BiNiO3 [R3c], +1% uniaxial strain along [0001]
functional: GAM
volume: 12.4 Å³/atom

Pt$_4$NiCu$_3$ [P4/mmm], ε_[100] = +1.5%, uniaxial
functional: DFT-r2SCAN
volume: 13.4 Å³/atom

NaBa$_2$O$_6$At [Fm$\bar{3}$m], ε_[001] = -3.6%, uniaxial
functional: DFT-HSE06
volume: 15.0 Å³/atom

Au$_8$Zn$_2$Ga [C2/m]
functional: HISS
volume: 16.7 Å³/atom